With DFT-HSE06, we obtain for oxygen vacancy with incorporated hydrogen near the interface between amorphous La2O3 and the amorphous SiO2 beneath it (0.3 Å into the amorphous SiO2 from interface 1) (remark: one site in one model; the passivant doesn't stay bonded at the defect; includes a wider rearrangement of the stack; an unsure charge correction; its depth differs with its charge; not checked against measurements) a binding energy (positive if bound) relative to interstitial H 3.5 Å into the amorphous SiO2 (Fermi level at the VBM of amorphous La2O3) of -0.55 eV.